DFT (PBEsol) predicts that WTa (Cmme) (on the lattice of WMo) (remark: doubtful) has a mean Fermi speed of 6.280 10⁵ m/s.